Computed values

| formula | space group | case | method | formation enthalpy [eV atom⁻¹] | experiment |
|---|---|---|---|---|---|
| MnFeO2 | C2/m | - | r2SCAN+U | -1.69 | - |
| tetragonal CoGeMg | #129 | - | r2SCAN meta-GGA | -0.21 | - |
| tetragonal As2BaCuZn | #119 | - | r2SCAN meta-GGA | -0.69 | - |
| Bi2GaTe3Cl3 | P31m | - | r2SCAN+rVV10 | -0.71 | - |
| Ba2Sr2Nb2O9 | P-3 | - | r2SCANh | -3.20 | - |
| rhombohedral LiS2Sm | #166 | - | vdW-DF-cx | -1.90 | - |
| LuBi3O4Se2 | Cm | - | HSE06+D3 | -1.57 | - |
| tetragonal BaRh2Sn2 | #129 | non-spin-polarized | r2SCAN meta-GGA | -0.64 | - |
| monoclinic LiMn5O6 | #12 | - | r2SCAN+U | -2.02 | - |
| trigonal B2Os7Zn | #156 | - | DFT (PBE) | -0.06 | - |
| monoclinic GaIrNaO5 | #15 | - | r2SCAN+rVV10 | -1.37 | - |
| orthorhombic AuO2Rb | #63 | - | r2SCAN meta-GGA | -0.85 | - |
| Bi3O3SF | I4mm | - | r2SCAN+rVV10 | -1.37 | - |
| tetragonal AlInMnS4 | #82 | - | r2SCAN meta-GGA | -1.04 | - |
| rhombohedral Be3Ti | #166 | - | DFT (PBE) | -0.20 | - |
| cubic FeMoO6Sr2 | #225 | - | r2SCAN meta-GGA | -2.59 | - |
| tetragonal KO6U2 | #139 | - | r2SCAN+U | -3.17 | - |
| pseudobrookite-type CoO5Ti2 | - | - | r2SCAN+rVV10 | -2.83 | - |
| monoclinic KMnO2 | #11 | - | r2SCAN+U+rVV10 | -1.96 | - |
| 3R-CCl2Lu2 | - | - | r2SCAN+rVV10 | -1.88 | - |
| orthorhombic O4SiV2 | #62 | - | r2SCAN+U | -2.58 | - |
| monoclinic Ba2Cu2S5U | #12 | - | r2SCAN meta-GGA | -1.71 | - |
| rhombohedral Bi2O3 | #167 | - | r2SCAN+rVV10 | -1.30 | Bi2O3 (P21/c): formation enthalpy = -573.9 kJ/mol |
| Ni4BeB | P4/nbm | - | r2SCAN meta-GGA | -0.28 | - |